Simulation summary

Compound	Space group	System	Method	Remark	Result
ZrTiSi4 (010)	Amm2, orthorhombic	t_film = 5.4 Å	GGA-PBE	-	work function 4.39 eV
KRb3F2Cl2	Pm, monoclinic	-	GGA-PBE	doubtful	hole mass (harmonic mean over directions) 6.529 m_e